DFT results

aqueous cleavage of the Si-O bond of Si(OH)3-OB(OH)3⁻ (a cluster model of borosilicate glass) by HF2⁻ with NH4⁺, extra explicit H2O: 3, etchant: 1 mol/L, preassociated, mechanism: associative; LC-ωPBE-D3(BJ)/SMD//B3LYP-D4 (remark: this method missed its lab check; in ωB97M-V/SMD it lies below a neighboring minimum, so is no barrier from that side); free energy at 25 °C of the third activated complex (cleavage of the Si-O bond) with the separated reactants taken as zero 24.2 kJ/mol